1. Ti-Ru compound Ti$_3$Ru (space group #123): DFT (r2SCAN) mean atomic volume 16 A^3/atom
2. 9R-BaRuO$_3$ (space group #166), uniaxial [11-20] strain of -3.6%: hybrid DFT (HSE06) strain energy 8.262 meV/atom, uniaxial stress σ (positive in tension) -5.165 GPa